When tetragonal CaIn$_3$Sc$_2$ (P4/mmm, No. 123) is calculated with PET-MAD-S 1.6 (machine-learned potential), the Voigt–Reuss–Hill shear modulus is 22.15 GPa, the aggregate Young's modulus Y (VRH) is 58.39 GPa, the C$_{11}$ is 62.48 GPa, the C$_{12}$ is 49.77 GPa, the C$_{13}$ is 47.45 GPa and the C$_{33}$ is 67.73 GPa. We ran hybrid DFT (HSE06) on orthorhombic IrNiPtTa (Pmmm, No. 47) and found that its mean atomic volume is 14.1 A^3/atom.